{"formula": "LiBC", "sg": "P63/mmc", "xc": "r²SCAN", "mh* (ab plane) [m_e]": 0.43, "mh* (∥ c) [m_e]": 16}
{"formula": "Mn3FeRh12", "sg": "#123", "xc": "r²SCAN", "E_form [eV per atom]": -0.2}
{"formula": "Mg2CoIrP2", "sg": "Ibam", "xc": "r²SCAN", "E_form [eV per atom]": -0.6}
{"formula": "C10H10O2S2", "sg": "#15", "xc": "r2SCAN+rVV10", "E_form [eV per atom]": -0.1}
{"formula": "Cu2MnCr3S8", "sg": "#53", "xc": "r²SCAN", "shear modulus G [GPa]": 41.5, "modulus of elasticity in tension [GPa]": 109, "Poisson's ratio σ": 0.31, "density ρ [g/cm3]": 4.14, "bulk modulus [GPa]": 95.8, "AU": 0.01}
{"formula": "BeC4O4·4H2O", "sg": "Cmcm", "xc": "r2SCAN+rVV10", "theoretical energy gap [eV]": 3.4}
{"formula": "LaIrSi3", "sg": "#107", "xc": "r²SCAN", "interband part of Im ε(ω) at a photon energy of 0.5 eV": 25, "interband part of Im ε(ω) at a photon energy of 0.75 eV": 29, "interband part of Im ε(ω) at a photon energy of 1 eV": 29, "interband part of Im ε(ω) at a photon energy of 1.25 eV": 20, "interband part of Im ε(ω) at a photon energy of 1.5 eV": 34, "interband part of Im ε(ω) at a photon energy of 2 eV": 19}
{"formula": "YRh6Si4", "sg": "#187", "xc": "r²SCAN", "bulk elastic modulus [GPa]": 220}